silicon (100)-(2×1) with a single chlorine on each dimer atom, etch step (*Ge)2SiCl2 + HCl(g) → (*Ge)SiCl3 + *GeH (HCl breaking the Si-Ge back bond; once the site has reacted with 1 Cl2; Ge in place of two of the site's Si neighbours), surface unit cell of 1.18 nm² | r²SCAN+rVV10 (remark: not checked against measurements; includes the strain of a crowded layer) | adsorption energy of the unreacted molecule (negative = exothermic): -0.18 eV | ΔE from the separated reactants to the product: -0.08 eV | reaction energy relative to the separated reactants, at the most favorable site found: -1.03 eV
amorphous SiO₂ surface with an OH density of 4.1 nm⁻², reaction O-H* + SiMe3(NHSiMe3) → O-SiMe3* + SiMe3(NH2) (first ligand exchange), surface cell area 1.45 nm² | rev-vdW-DF2//r²SCAN+rVV10 (remark: not checked against measurements; one patch of a glass that a learned potential made) | precursor-state adsorption energy before reaction (negative = bound): -1.06 eV | net reaction energy including product desorption, from separated reactants to separated products: -0.76 eV | energy change from the separated reactants to the separated products, at the energetically preferred site found: -0.81 eV | energy of reaction from isolated reactants to adsorbed products, before any product desorbs: -1.34 eV | desorption energy of the volatile product: 0.58 eV